Q: What does DFT-r2SCAN give for GaPd6Zr [P4/mmm, #123]?
A: The atomic volume is 15 A^3/atom.

Q: What does DFT-r2SCAN give for Rh2SbTe [P-6m2, #187]?
A: The atomic volume is 20 A^3/atom.

Task: estimate the DFT-r2SCAN result for Ni2EuSb2 [I4/mmm, #139].
Answer: atomic volume 21 A^3/atom

Task: estimate the DFT-r2SCAN result for UTlRbO4 [I4mm, #107].
Answer: atomic volume 19 A^3/atom